Computed values

FeInNV2 in P4/mmm, lattice fixed to that of FeCo2InN by rMGGAC → net magnetization 0.41 μ_B/atom